Simulation summary

Task: estimate the HSE06 (partly with r2SCAN force constants) + T-matrix and Boltzmann transport result for a Ba atom occupying a Si lattice site in 3C-SiC (defect conc. 1E20/cm3, q = +2, 4 unpaired e⁻, excl. free-carrier scattering) (remark: the same calculation in r2SCAN missed its lab check on dopants that give free carriers; the defect's scattering is probably a little low; leaves out scattering by the defect's spin or reorientation; may not be converged in the phonon mesh).
Answer: lattice thermal conductivity at 300 K (with only the defect's force-constant change) 222 W/(m K)

Q: What does scalar-relativistic CCSD(T) give for an isolated pair of neutral Al and Br atoms (lowest electronic state found, relative to the separate atoms) (remark: not checked against measurements)?
A: The interaction energy (0.2 Å apart) is 8663.5 eV, the interaction energy (0.25 Å apart) is 5421.2 eV, the interaction energy (0.3 Å apart) is 3535.5 eV, the interaction energy (0.35 Å apart) is 2399.4 eV, the interaction energy (0.4 Å apart) is 1697.2 eV and the interaction energy (0.45 Å apart) is 1246.1 eV.

Task: estimate the DFT-LDA result for a coherent rutile TiO₂/SnO₂ multilayer with periodic (001) stacking (5 and 1 cation planes in turn, stress-free, space group Cmcm, the ideal rutile cell's axes a ≤ b, single domain at 0 K and fixed strain) (remark: the same calculation in r2SCAN+rVV10 missed its lab check; the rutile cell can't hold a distortion that may lower it; undoped rutile TiO2 comes out much too soft).
Answer: mean static permittivity 225, static permittivity normal to the layers 218, static permittivity along a 229, static permittivity along b 229 and static permittivity along c 218

Task: estimate the r2SCAN meta-GGA result for a P interstitial in zincblende GaP (charge +1, Cs symmetry, local vibrational mode: the 2nd highest of 6 found about its light atoms, mainly a stretch of Ga-P) (remark: further local modes may be missing).
Answer: share of the mode's kinetic energy (on a Ga 2.21 Å from the defect's P) 0.29, share of the mode's kinetic energy (on the defect's P) 0.25, share of the mode's kinetic energy (on a nearby P, the higher in share of 2 such) 0.24, share of the mode's kinetic energy (on a nearby P, the lower in share of 2 such) 0.10, share of the mode's kinetic energy (on a P 2.19 Å from the defect's P, the higher in share of 2 such) 0.04 and share of the mode's kinetic energy (on a P 2.19 Å from the defect's P, the lower in share of 2 such) 0.04

Q: What does PBEsol + Boltzmann transport with a constant mean free path give for LaRh (No. 63) (after r2SCAN structural relaxation, unit cell with a < c < b) (remark: not checked against measurements)?
A: The transverse orbital magnetoresistance Δρ/ρ (averaged over three axes, with field times mean free path at 100 T nm) is 2.3 %, the transverse orbital magnetoresistance Δρ/ρ (averaged over three axes, with field times mean free path at 1000 T nm) is 70 %, the longitudinal orbital magnetoresistance Δρ/ρ (averaged over three axes, with field times mean free path at 100 T nm) is 1.0 % and the longitudinal orbital magnetoresistance Δρ/ρ (averaged over three axes, with field times mean free path at 1000 T nm) is 24 %.

Q: What does r2SCAN+rVV10 give for TiO₂:Ge (rutile, 1 Ge_Ti in 8 f.u.) ((110) film coherently strained to SnO₂, space group P1, ideal rutile axes with a ≤ b) (remark: this method missed its lab check; for one orientation of the dopants; the cell is polar, so this may be a frozen ferroelectric's response; r2SCAN+rVV10 missed a lab check of how strain shifts anatase's soft mode; undoped rutile TiO2 comes out much too soft)?
A: The soft-mode frequency along a is 73 cm-1, the soft-mode frequency along b is 107 cm-1, the soft-mode frequency along c is 73 cm-1, the soft-mode share of the ionic permittivity along a is 0.12, the soft-mode share of the ionic permittivity along b is 0.11 and the soft-mode share of the ionic permittivity along c is 0.12.

Task: estimate the HSE06 on r2SCAN+rVV10 geometries result for the polar Pca2₁ phase of HfO₂ with 12.5 cat.% Lu and 12.5 cat.% Ta (zero stress, single Hf₂₄Lu₄Ta₄O₆₄ SQS, lowest-energy unconstrained switching path found, 32 f.u. reversed).
Answer: theoretical band gap (at the transition state) 5.18 eV

Q: What does HISS give for Cl_O in a-Ga₂O₃ (O site initially coordinated by four Ga (1.86, 1.94, 2.05, 2.08 Å), Fermi level at the CBM, chemical potentials from ½Cl₂ and ½O₂) (remark: a learned potential made the glass; not checked against measurements; one site in one model; the ion has left its site, so it's more like an interstitial near a neutral vacancy; includes a lasting rearrangement of the glass)?
A: The formation energy (charge -1) is 2.94 eV.

Task: estimate the LAK on r2SCAN geometries result for a Ga atom (bonded to 5 O; 2.36 Å from the defect) at interstitial H (charge -1; as a hydroxyl; nearest metals Ga at 2.4 Å, Zn at 2.4 Å, Zn at 2.7 Å, Zn at 3.1 Å and Zn at 3.2 Å) in amorphous gallium zinc oxide with an atomic Ga:Zn ratio of 1:1 (remark: such values missed their lab check; a learned potential made the glass; metals trap two of the electrons, and in HSE06 such forms are almost never as stable as charge +1; includes a lasting rearrangement of the glass).
Answer: quadrupole coupling C_Q of ⁷¹Ga -15.8 MHz

Task: estimate the r2SCAN+rVV10//rev-vdW-DF2 result for the reaction CH2* → CH* + H* on Ru(10-11) (remark: the same calculation in rev-vdW-DF2 missed its lab check).
Answer: activation barrier from the adsorbed reactant 0.10 eV

Q: What does RPBE on r2SCAN+rVV10 geometries give for a tetragonal P4mm BaTiO₃(001) ferroelectric capacitor with Pt(001) electrodes under short-circuit boundary conditions (monodomain ferroelectric of 17 cation planes with BaO terminations, biaxially strained by -2%, fcc platinum epitaxially strained to it, atomically sharp interfaces) (remark: not checked against measurements)?
A: The out-of-plane electric field in the film (negative if it opposes the polarization) is 1.2 MV/cm.

Q: What does LC-ωPBE-D3(BJ)/SMD//B3LYP-D4 with no outer waters give for the aqueous equilibrium [Ag(NH3)2]⁺ + NH3 ⇌ [Ag(NH3)3]⁺ (remark: the same calculation in ωB97M-V/SMD missed its lab check; the method's mean absolute error on like measurements is 8.8 log units)?
A: The log10 of the binding constant at 25 °C is -1.4.

Task: estimate the scalar-relativistic Hartree-Fock result for a pair of neutral Cu and Ir atoms in vacuum (lowest state found, referenced to the free atoms) (remark: not checked against measurements).
Answer: interaction energy (0.8 Å apart) 435.3 eV and interaction energy (0.9 Å apart) 259.1 eV

Task: estimate the a collision-limit estimate on ωB97M(2)//PBE0-D3(BJ) with Lindemann falloff result for the gas-phase reaction Al(C2H5)F2 → AlF2 + C2H5 (remark: not checked against measurements).
Answer: log10 of an upper bound on the rate constant in s⁻¹ (300 °C, in 100 Pa of N2) -11.0

Task: estimate the optB88-vdW//rev-vdW-DF2 result for SiHCl(a) → SiCl(a) + H(a) on the Rh(211) facet (remark: not checked against measurements).
Answer: reaction energy (each species adsorbed separately) -1.24 eV

Q: What does HSE06 hybrid DFT give for the Cr interstitial in alpha-quartz SiO₂ (No. 154) (atoms exchanged with reservoirs of the pure elements) (remark: a lower state may be missing; a hybrid suits this metal reservoir poorly; not checked against measurements)?
A: The formation energy with Fermi level in mid gap is 2.04 eV, the most stable charge with Fermi level in mid gap is 1 e, the formation energy with Fermi level at valence band top (charge +3) is -6.06 eV, the formation energy with Fermi level at valence band top (charge +2) is -5.76 eV, the formation energy with Fermi level at valence band top (charge +1) is -1.87 eV and the formation energy with Fermi level at valence band top (charge 0) is 4.17 eV.

Q: What does r2SCAN meta-GGA give for an O atom (bonded to 1 In, 2 Ga and 1 Zn; to 1 In and 2 Ga without the defect; 3.09 Å from the defect) at interstitial H (charge -1; as a hydroxyl; nearest metals Ga at 2.4 Å, In at 2.8 Å, In at 2.8 Å, Ga at 2.9 Å and Zn at 2.9 Å) in underdense amorphous InGaZnO₄ of density 5.53 g/cm³ (remark: not checked against measurements; a learned potential made the glass; it may ionize in a larger cell; metals trap two of the electrons, and in HSE06 such forms are almost never as stable as charge +1; includes a lasting rearrangement of the glass; without the cell's charged background, about 0.2 eV higher per unit of positive charge; with the core hole its sign may differ)?
A: The initial-state O 1s binding-energy shift (relative to its element's mean in the defect-free film) is 0.52 eV and the initial-state O 1s binding-energy shift (relative to the same atom without the defect) is -0.32 eV.

Q: What does transition-state theory with Eckart tunneling on ωB97M-V//ωB97X-D3(BJ) give for the reaction SiF₄(g) + Si₂H₆(g) → SiH₃SiF₃(g) + SiH₃F(g) (remark: not checked against measurements)?
A: The log10 of the rate constant in cm³ molecule⁻¹ s⁻¹ (100 °C, high-pressure limit) is -46.5, the log10 of the rate constant in cm³ molecule⁻¹ s⁻¹ (200 °C, high-pressure limit) is -39.6, the log10 of the rate constant in cm³ molecule⁻¹ s⁻¹ (300 °C, high-pressure limit) is -35.0 and the log10 of the rate constant in cm³ molecule⁻¹ s⁻¹ (400 °C, high-pressure limit) is -31.8.

Task: estimate the scalar-relativistic MP2 result for an isolated pair of neutral Ca and Au atoms (lowest electronic state found, relative to the separate atoms) (remark: not checked against measurements).
Answer: interaction energy (1.8 Å apart) 3.675 eV, interaction energy (2 Å apart) 0.124 eV and interaction energy (2.2 Å apart) -1.584 eV

Q: What does r2SCAN meta-GGA give for LiNbO3 (R3c) (LiNbO3-type structure, in compression along [0001], other stresses relaxed)?
A: The volume change (at 0.8% compressive strain) is -0.4 %, the volume change (at 2% compressive strain) is -0.9 %, the volume change (at 4% compressive strain) is -1.9 %, the volume change (at 6% compressive strain) is -2.9 %, the volume change (at 8% compressive strain) is -3.8 % and the volume change (at 10% compressive strain) is -4.6 %.

Task: estimate the rev-vdW-DF2 result for the reaction TaHCp2* → TaCp2* + H* on Si-terminated TaSi2(10-12) (remark: this method puts whole depositions too far uphill).
Answer: reaction energy (each species adsorbed separately) 0.23 eV

Task: estimate the B2GP-PLYP-D3(BJ)//ωB97X-D3(BJ) result for the gas-phase dissociative electron attachment e⁻ + AlMe2Et → AlMe2 + C2H5⁻ (remark: not checked against measurements).
Answer: thermochemical threshold energy at 0 K 3.54 eV

Q: What does ωB97X-D3(BJ) give for gaseous SiBr(NMe2)3⁻ (doublet, anion of: bromotris(dimethylamino)silane) (remark: the ion is at best metastable)?
A: The zero-point energy is 6.769 eV.

Task: estimate the r2SCAN meta-GGA result for tetragonal P42/nmc ZrO₂ co-doped with Al on 3.12% of cation sites and F on 1.56% of anion sites (stress-free, Zr₃₁AlO₆₃F SQS supercell, one configuration) (remark: the same calculation in r2SCAN+rVV10 missed its lab check).
Answer: energy relative to the polar Pca21 phase 20.0 meV per formula unit

Task: estimate the PBEsol at r2SCAN's lattice result for Be on B's site next to C on N's site in BN (F-43m) (charge 0, C3v symmetry).
Answer: mean distance from C to 3 B neighbours (for the defect's C) 1.548 Å and mean distance from Be to 3 N neighbours (for the defect's Be) 1.594 Å

Q: What does ωB97X-D3(BJ) give for gaseous CuCl2⁺ (singlet, rearranged, cation of: copper dichloride)?
A: The harmonic wavenumber (mode 2 of 3 in ascending order) is 194 cm-1 and the harmonic wavenumber (mode 3 of 3 in ascending order) is 562 cm-1.

Task: estimate the DD-RSH-CAM result for the Cu interstitial in zincblende CdS (remark: a lower state may be missing; this method missed its lab check on levels).
Answer: emission width at 300 K (electron capture at charge +2) 0.40 eV

Task: estimate the HISS result for interstitial O in amorphous In-Ga-Zn oxide (In:Ga:Zn = 5:1:6) (at a site where it rests at charge 0 as a peroxide ion, with O bonded to In at 2.20 Å, In at 2.28 Å, In at 2.55 Å, and O bonded to In at 2.23 Å, In at 2.28 Å, Zn at 2.40 Å, Fermi level at the conduction band minimum, against ½O2) (remark: a learned potential made the glass; not checked against measurements, and a related check on crystals missed; one site in one model; includes a lasting rearrangement of the glass).
Answer: formation energy (charge -2) -1.71 eV

Q: What does r2SCAN meta-GGA give for amorphous indium gallium zinc oxide (In:Ga:Zn = 3:1:2 in atomic ratio) with interstitial hydrogen (mean of the values at the individual sites) (remark: a learned potential made the glass; not checked against measurements; leaves out levels buried in the valence band, so may be too shallow; some of its traps are shallow in r2SCAN, and may ionise in a larger cell)?
A: The filled Kohn-Sham defect level relative to the conduction band minimum (charge -1, as a hydroxyl beside two trapped electrons) is -0.08 eV.

Q: What does binary-encounter-Bethe (BEB) theory on Hartree-Fock orbitals with an ωB97M-V threshold give for gaseous TaH4 (name: tantalum tetrahydride) (remark: not checked against measurements; Hartree-Fock's electronic state may differ from DFT's)?
A: The electron-impact ionization rate coefficient (Maxwellian electrons, kT = 2 eV) is 3.2e-16 m³/s, the electron-impact ionization rate coefficient (Maxwellian electrons, kT = 3 eV) is 2.2e-15 m³/s, the electron-impact ionization rate coefficient (Maxwellian electrons, kT = 5 eV) is 1.3e-14 m³/s and the electron-impact ionization rate coefficient (Maxwellian electrons, kT = 10 eV) is 5.9e-14 m³/s.

Q: What does ωB97M-V/SMD//B3LYP-D4 give for the aqueous cleavage of the Ge-O bond of GeCl3-OGeH3 (a cluster model of GeO2) by H3PO4 (3 further explicit waters, etchant at 1 mol/L, associative path) (remark: this method missed its lab check)?
A: The electronic energy of the product complex relative to the separated reactants is -35.0 kJ/mol.

Q: What does a collision-limit estimate on r2SCAN-D4//PBE0-D3(BJ) give for the gas-phase reaction Pt(C5Me5)Me3 → PtMe3 + C5Me5 (remark: not checked against measurements)?
A: The log10 of an upper bound on the high-pressure rate constant in s⁻¹ (200 °C) is -9.2, the log10 of an upper bound on the high-pressure rate constant in s⁻¹ (300 °C) is -3.8 and the log10 of an upper bound on the high-pressure rate constant in s⁻¹ (400 °C) is -0.1.